Simulation summary

r2SCAN+rVV10 predicts that the reaction Si3H8(g) → SiH(SiH3)2* + H* (dissociative adsorption) at two top atoms that surface each other across a trough (bare Si and bare Si) on otherwise H-terminated Si(110) (surface supercell of 1.25 nm²) has a length of the new Si-Si bond in the product of 2.36 Å and a length of the new H-Si bond in the product of 1.49 Å.

r2SCAN with semicore states predicts that an O atom (bonded to 2 Ga and 1 Zn at 1.86 to 1.92 Å) in amorphous gallium-zinc oxide (1:1 Ga:Zn) (pristine, quenched model 2) (remark: such values missed their lab check; a learned potential made the glass) has a quadrupole coupling C_Q of ¹⁷O of 5.24 MHz.